- SnCoLa3 [Pm-3m, no. 221], substitutional Ir on the Co site, site fraction 1/8: MACE-MPA-0 (machine-learned potential) substitution energy E_sub -0.7 eV
- Ti5Si3O [P6_3/mcm, no. 193], substitutional Zr on the Ti site (8-fold site), x_Zr = 5%: DFT-r2SCAN DOS near E_F (about ±0.4 eV) 0.511 states/eV per atom